1. RuO4 on the silanol-free α-quartz SiO2(0001) surface terminated by Si–O–Si bridges, coverage 0.70 × 10¹⁴ cm⁻², molecular state: r2SCAN+rVV10 q_ads (Bader, net) -0.01 e, E_vac(after adsorption) − E_vac(before adsorption) 0.01 eV
2. NH2- and NH-covered beta-phase Si3N4(0001) (6.0 and 6.0 per nm², respectively), C atom (in C4H12HfN2; bonded to 3 H and N; one of 4 alike) of the adsorbed product of the step N-H* + N-Hf(NMe2)3* → (N)2Hf(NMe2)2* + HNMe2 (earlier: Hf(NMe2)4 binds at N-H and loses NMe2 as HNMe2), adsorbed at an areal density of 0.67/nm²: r2SCAN+rVV10 (remark: the product may have lower forms) length of the C–H bond 1.10 Å, length of the C–N bond 1.45 Å, vertical position with respect to the top non-H surface atom prior to adsorption 3.4 Å
3. Ta (Im-3m), jump of one solute Hf atom into a neighboring Ta vacancy, 2.86 Å jump with fractional vector 0.5, 0.5, 0.5: PBEsol (remark: not checked against measurements) migration barrier 0.51 eV
4. amorphous InGaZnO4 (cooled at 3 K/ps), metal with a share of the trapped electrons at an O vacancy holding one H (charge -1; with two electrons trapped on metals): HSE06 on r2SCAN geometries (remark: such values missed their lab check; a learned potential made the glass; most sites may ionize in a larger cell; most sites are probably less stable than at charge +1) mean absolute ⁶⁷Zn quadrupolar coupling constant C_Q over 6 sites where that atom is Zn 21.7 MHz, minimum magnitude of the ⁶⁷Zn quadrupolar coupling constant C_Q over 6 sites where that atom is Zn 14.5 MHz, max abs(C_Q) of ⁶⁷Zn over 6 sites where the atom is Zn 30.8 MHz, 1σ dispersion in the magnitude of C_Q (e²qQ/h) for ⁶⁷Zn over 6 zinc sites 6.2 MHz
5. hydroxylated α-Al2O3(0001), with 15.3 bridging OH per nm², reaction O-AlMe2* + O3 → O-AlMe(CH2-OOOH)* (oxidant's insertion; following O-H* + AlMe3 → O-AlMe2* + CH4; the grafted Al is bonded to one O and one OH of the surface), 1.37 nm² cell: r2SCAN+rVV10 (remark: not checked against measurements) reaction energy at the most stable site found, from separated reactants to product -2.61 eV
6. the reaction SiCl(CH3)3* → Si(CH3)3* + Cl* on Ni(111): harmonic transition-state theory on rev-vdW-DF2 (remark: this method missed its lab check on barriers) log10(kf/s⁻¹) at 200 °C 4.8, log10(kf/s⁻¹) at 300 °C 6.0, log10(kf/s⁻¹) at 400 °C 6.9, log₁₀(k_−1/s⁻¹), reverse step, per site with θ = 1 for each reacting adsorbate, T = 300 °C -0.1, base-10 logarithm of the reactive sticking coefficient at 300 °C -5.2
7. reaction Ni(iPr-dad)2* → Ni(CH3CH(CH3)NCHCNCH(CH3)CH3)(iPr-dad)* + H* on Si-terminated NiSi2(111), iPr-dad: 1,4-diisopropyl-1,4-diazabutadiene: rev-vdW-DF2 (remark: this method puts whole depositions too far uphill) reaction energy for separately adsorbed reactants and products -2.12 eV
8. La4MgIr (F-43m, cubic), r2SCAN lattice parameters and atomic positions: r2SCAN with spin–orbit coupling ρ₀ × λ, isotropic constant electron mean free path 48.3 ×10⁻¹⁶ Ω m²